DFT results

PdAsS (space group P213) by sX-LDA -> calculated electronic band gap 0.0 eV
RhInSr3O6 (space group R-3c) by r²SCAN -> cell length a 9.632 Å, lattice parameter c 11.43 Å
Sn3Au2 (space group R-3c), cadmium on the gold site (Cd_Au), substitution level 1/12 by HSEsol -> mean density of states in a window of roughly ±0.4 eV centred on E_F 0.350 states/eV per atom
Ba5Cr5O14 (space group P-3m1), Ta substituting for Cr (site 3 of 3), 1 in 5 by r²SCAN (remark: not the ground state; doubtful) -> calculated widest band gap in the vicinity of the Fermi level 1.404 eV